Simulation summary

Calculations on Ba3Hf2O7 (space group I4/mmm, tetragonal) with r2SCAN+U ΔSCF, scaled to measurement yield an estimated energy of the first Ce³⁺ 4f–5d absorption band of 3.67 eV.

With r2SCAN meta-GGA, we obtain for B2CoFe2 (space group P4/mbm, tetragonal) a density ρ of 7.39 g/cm³, an energy relative to competing phases of 25 meV atom⁻¹, a cohesive energy of the solid of 5.51 eV per atom and a DOS at the Fermi level of 0.51 per eV per atom.

Calculations on Ac2O3 (space group P42/nmc) with HSE06 hybrid DFT yield a calculated electronic band gap of 3.66 eV.

Calculations on SrCa2Cd2As2Se2 (space group R-3m) with r2SCAN meta-GGA yield a r2SCAN electronic dielectric constant of 7.55.

Calculations on Ge2Sb4Sr3 (space group P2_1/c, monoclinic) with r2SCAN meta-GGA yield a density ρ of 4.98 g/cm³ and a cohesive energy of the solid of 3.36 eV per atom.

With r2SCAN meta-GGA, we obtain for Na2CaTaAs3 (space group Pnma) a density ρ of 4.42 g/cm³ and a cohesive energy of the solid of 3.68 eV per atom.

Calculations on AgCuLu2O4 (space group P-6m2, hexagonal) with r2SCAN meta-GGA yield an enthalpy of formation of -2.51 eV per atom.

With r2SCAN meta-GGA, we obtain for Hf3N4 (space group C2/c, monoclinic) a net magnetization of 0.00 μB per atom.